Computed values

Q: What does DFT (PBEsol) give for orthorhombic BaCaTi2O6 (Pmm2) ((100) in-plane biaxial strain of -2.4%)?
A: The theoretical minimum vertical band gap is 1.987 eV.